Computed values

The reaction CHO2* + H* → HCOOH at a full inhibitor layer of HCOOH (bound by HCOOH + NH2* → CHO2* + NH3; 4.3 per nm²) on amorphous Si3N4 with 4.3 NH2 and 4.3 NH per nm² (1.16 nm² cell) was studied in rev-vdW-DF2//r2SCAN+rVV10 (remark: r2SCAN+rVV10 missed its lab check on layers' densities and losses; its edge-sharing tetrahedra may be unusually reactive; one patch of a glass that a learned potential made; the slab has a lower form), where its energy change of reaction, with the gaseous product released from the surface equals 4.42 eV.
A surface O atom (bonded to H, and to O of the adsorbate; accepting an H bond from O, donating an H bond to O; 0.1 Å above the adsorbate-free surface's top heavy atom) beside reacted atomic O (turned into HO2 (with OH from the slab, on Si)) on hydroxylated α-cristobalite SiO2(101) (single silanols, 4.9 OH/nm²) (at a coverage of 0.61/nm²) was studied in r2SCAN ΔSCF on r2SCAN+rVV10 geometries (remark: its lab check passed, but had no case like this; other products may be lower), where its initial-state contribution to the O 1s core-level shift relative to the substrate peak equals 1.63 eV.
the reaction of [PbCl2(H2O)] with H2O in water to give [PbCl2(OH)(H2O)]⁻ and H⁺ was studied in r2SCAN-D4/SMD//B3LYP-D4 with 12 explicit outer waters (remark: the same calculation in ωB97M-V/SMD missed its lab check; the method's mean absolute error on like measurements is 2.6 log units), where its pKa (25 °C) equals 5.4.
Within DFT-LDA, Hf0.5Zr0.5O2 + 3.12 at.% Mg (cation basis), orthorhombic Pbca, antipolar, with 1.56% of O sites empty to balance the dopant charge (epitaxial constraint: polar phase (001), biaxial strain -3%, orientation of lowest energy for this phase, 1 SQS, Zr16Hf15MgO63) (remark: not checked against measurements) is found to have a smallest of the three pseudocubic lattice parameters of 4.846 Å, a median of the three pseudocubic lattice parameters of 5.032 Å and a longest pseudocubic axis of 5.237 Å.
Within ωB97M-V//ωB97X-D3(BJ), the gas-phase dissociative electron attachment e⁻ + Ir(MeCp)(cod) → Ir(MeCp)⁻ + cod (cod: 1,5-cyclooctadiene) (remark: not checked against measurements) is found to have a minimum energy thermochemically required for the reaction at 0 K of 4.14 eV.
Within RPBE + Boltzmann transport with electron-phonon scattering, L12 Pt3Lu in Pm-3m (remark: the same calculation in r2SCAN missed its lab check) is found to have a resistivity due to electron-phonon scattering at 295 K of 17.3 μΩ cm and an EMFP at 295 K (ρλ product / phonon-limited resistivity) of 6.15 nm.
An O atom (bonded to 1 In, 1 Ga and 1 Zn; 3.41 Å from the defect) at interstitial H (charge -1; as H on metal; nearest metals Ga at 1.6 Å, Zn at 2.9 Å, Ga at 3.2 Å, In at 3.2 Å and Ga at 3.3 Å) in amorphous InGaZnO4 was studied in r2SCAN meta-GGA (remark: such values missed their lab check; a learned potential made the glass; usually not the lowest form at this charge), where its C_Q(¹⁷O) equals 5.18 MHz and its EFG asymmetry parameter η equals 0.28.
A full inhibitor layer of trichloro(propyl)silane (bound by Si(nPr)Cl3 + H* → SiC3H7Cl2* + HCl) on amorphous Al2O3 with 7.2×10¹⁴ OH/cm² (surface cell area 1.11 nm², 2.7 molecules nm⁻²) was studied in rev-vdW-DF2//r2SCAN+rVV10 (remark: r2SCAN+rVV10 missed its lab check on layers' densities and losses; one patch of a glass that a learned potential made; the slab has a lower form), where its mean energy of reaction per molecule equals -0.84 eV and its energy change on re-adsorption of the most loosely bound inhibitor molecule equals -0.77 eV.
Within r2SCAN meta-GGA, Ge (Fd-3m) with Al on 1.85% of the Ge sites (8.1×10²⁰ cm⁻³) (periodic array of neutral dopants, at the undoped r2SCAN lattice, no spin-orbit coupling, conduction band edge taken at L) (remark: not checked against measurements) is found to have an E_V(doped) − E_V(undoped) with the host cores aligned of 0.087 eV, a spectral weight P_Km(k) of the valence band edge state of 97 %, a fraction of the valence band edge state on aluminum of 1.7 %, a change in CBM energy due to doping, with the host atom cores as reference of 0.076 eV, an unfolded weight at the conduction band edge E_c of 97 % and a proportion of the CBM wavefunction residing on Al of 0.5 %.
interstitial H in amorphous In-Ga oxide (In:Ga = 3:1) (mean over samples) was studied in HISS (remark: a learned potential made the glass; not checked against measurements; some of its traps are shallow in r2SCAN, and may ionise in a larger cell), where its energy of the conduction band minimum relative to the (+1/-1) transition level, between each charge state's most favourable site equals -0.49 eV.
isolated Sn atom on substrate-free single-layer h-BN with a 21.8° misorientation tilt boundary of pentagons and heptagons having homonuclear N-N bonds was studied in r2SCAN+rVV10 (remark: not checked against measurements), where its energy barrier for penetration through the sheet from above, measured from the landing site equals 4.04 eV and its permeation barrier through the sheet from the lower side, relative to the adsorption site where the atom lands equals 4.04 eV.
SiCl3* dissociation into SiCl2* and Cl* on the Si-terminated C49-TiSi2(021) surface (a < c < b) was studied in r2SCAN+rVV10//rev-vdW-DF2 (remark: the same calculation in rev-vdW-DF2 missed its lab check), where its forward barrier E_a,fwd, referenced to the adsorbed reactant equals 0.55 eV.
An O atom (bonded to 2 Si at 1.62 Å with an angle of 127°; 5.0 Å into the amorphous SiO2 from the interface) in a stack of SiO2 on Ge(001) was studied in PBEsol ΔSCF on HSE06 geometries (remark: atoms' shifts narrowly missed their lab check; one small model of the interface), where its O 1s binding energy shift relative to the average inside the amorphous SiO2 equals -0.05 eV, its initial-state (IS) term of the O 1s core-level shift (CLS) with the mean line inside the amorphous SiO2 taken as zero equals 0.00 eV and its O 1s final-state shift vs. the mean BE inside the a-SiO2 layer equals -0.05 eV.
zinc blende AlN with Sc on 12.5% of the cation sites (stress-free, one quasi-random Al42Sc6N48 cell) was studied in DFT-LDA, where its unit-cell dimension a equals 4.400 Å.
Within PBE0-D3(BJ), the gas-phase reaction Y(NHMe)3 → YH(NHMe)2 + HN=CH2 (remark: not checked against measurements) is found to have a ΔrH(298 K) of 214.8 kJ mol⁻¹ and a reaction entropy ΔS_r (298 K, 1 bar) of 153 J/(mol K).
the gas-phase reaction MoEt6 + NH3 → MoEt5(NH2) + C2H6 was studied in ωB97M(2)//PBE0-D3(BJ) (remark: not checked against measurements), where its ΔrH(298 K) equals -108.7 kJ mol⁻¹.